As measured, NiTe (P63/mmc) has a density of 8.08 g/cm³ (NiAs type, powder, pycnometry) and a cohesive energy of 660 kJ/mol (heats of formation). r2SCAN+rVV10 predicts that NiAs-type NiTe (P63/mmc) has a crystal density of 8.52 g/cm3, a crystal binding energy relative to isolated atoms of 3.84 eV/atom and a DOS(EF) of 0.623 per eV per atom.
DFT (r2SCAN) predicts that GaGe3N5 (C2/m) has a crystal density of 5.00 g/cm3, an energy relative to competing phases of 82 meV atom⁻¹ and a crystal binding energy relative to isolated atoms of 4.46 eV/atom.
r2SCAN+U+rVV10 gives trigonal Sc2CoCuO5 (P3m1) a crystal density of 4.64 g/cm3 and an energy relative to competing phases of 125 meV atom⁻¹.
r2SCAN+U gives Ti2Ge2O5 (Pmma) a crystal density of 4.49 g/cm3, an energy relative to competing phases of 80 meV atom⁻¹ and a DOS(EF) of 0.03 per eV per atom.
optB86b-vdW predicts that In2SeS (P3m1) has a crystal density of 4.36 g/cm3 and an energy relative to competing phases of 122 meV atom⁻¹.
DFT (r2SCAN) gives trigonal Mg2ScSi2 (P-3m1) a crystal density of 2.40 g/cm3, an energy relative to competing phases of 198 meV atom⁻¹, a crystal binding energy relative to isolated atoms of 3.63 eV/atom and a DOS(EF) of 0.38 per eV per atom.
DFT (r2SCAN) predicts that trigonal MoHf3Mg (P3) has a crystal density of 10.39 g/cm3, an energy relative to competing phases of 28 meV atom⁻¹ and a DOS(EF) of 0.54 per eV per atom.
DFT (r2SCAN) predicts that Ca2HfCrC2N2 (P63/mmc) has a crystal density of 6.05 g/cm3, an energy relative to competing phases of 56 meV atom⁻¹, a crystal binding energy relative to isolated atoms of 5.79 eV/atom and a DOS(EF) of 0.12 per eV per atom.
DFT (r2SCAN) gives tetragonal Rh2CoZr (P4/mmm) a crystal density of 9.92 g/cm3, an energy relative to competing phases of 48 meV atom⁻¹, a crystal binding energy relative to isolated atoms of 5.89 eV/atom and a DOS(EF) of 0.49 per eV per atom.
As measured, NaAlO2 (Pna21) has a density of 2.693 g/cm³ (β). r2SCAN+rVV10 predicts that beta-sodium aluminum dioxide has a crystal density of 2.80 g/cm3, an energy relative to competing phases of -95 meV atom⁻¹ and a crystal binding energy relative to isolated atoms of 5.49 eV/atom.
DFT (r2SCAN) predicts that V5Ru2Pt3 (C2/m) has a crystal density of 12.53 g/cm3, an energy relative to competing phases of 53 meV atom⁻¹, a crystal binding energy relative to isolated atoms of 5.78 eV/atom and a DOS(EF) of 0.44 per eV per atom.
DFT (r2SCAN) gives CuMnFeO4 (P4122) a crystal density of 5.33 g/cm3, an energy relative to competing phases of 24 meV atom⁻¹ and a crystal binding energy relative to isolated atoms of 4.87 eV/atom.